PBEsol predicts that Ni<sub>8</sub>CuAg (P4/m, No. 83) (using the Pt<sub>8</sub>CuAg cell parameters) has a net magnetic moment μ of 0.52 Bohr magnetons per atom.
r2SCAN gives ordered MnAl<sub>0.5</sub>In<sub>0.5</sub> (P4/mmm, No. 123) a net magnetic moment μ of 1.71 Bohr magnetons per atom.
HSE06 predicts that RbVS2 (R-3m) has a net magnetic moment μ of 0.50 Bohr magnetons per atom.
HSE12s gives ordered Hf<sub>2</sub>Fe<sub>2</sub>CuRhAl<sub>0.5</sub>In<sub>1.5</sub> (Fmm2, No. 42) (+0.5% isotropic strain within the (001) plane) a net magnetic moment μ of 0.34 Bohr magnetons per atom.
AM05 gives Co<sub>3</sub>GeSi (Cmcm, No. 63) (-2.4% (001) biaxial strain, out-of-plane dimension fixed) a net magnetic moment μ of 0.24 Bohr magnetons per atom.
LDA gives La<sub>2</sub>MnIr<sub>4</sub>As<sub>3</sub> (P-4m2, No. 115) (remark: not the ground state) a net magnetic moment μ of 0.19 Bohr magnetons per atom.
v2-sregTM gives Mn<sub>4</sub>FeCoAl<sub>6</sub> (Amm2, No. 38) a net magnetic moment μ of 0.67 Bohr magnetons per atom.
r²SCAN+rVV10 gives Ti<sub>6</sub>Co<sub>5</sub>Ni (Immm, No. 71) a net magnetic moment μ of 0.27 Bohr magnetons per atom.
TASK predicts that Ba<sub>2</sub>CrNbO<sub>6</sub> (Fm-3m, No. 225) (uniaxial strain ε = +1.6% along [111]) (remark: not the ground state) has a net magnetic moment μ of 0.30 Bohr magnetons per atom.
mBEEF predicts that Fe<sub>3</sub>CoNi<sub>8</sub> (Cmmm, No. 65) (+1% isotropic strain within the (001) plane) has a net magnetic moment μ of 1.39 Bohr magnetons per atom.
HSE06 gives C15 TaCo<sub>2</sub> (Fd-3m, No. 227) a net magnetic moment μ of 1.49 Bohr magnetons per atom.
LDA predicts that LaMnSiN (P4/nmm, No. 129) ([001] axis strained by -3.6%, remaining dimensions unchanged) has a net magnetic moment μ of 0.26 Bohr magnetons per atom.